Calculated properties

Cs3Cu2I (P4/mmm), on the lattice of Cs3Au2I by SCAN -> calculated electronic band gap 1.02 eV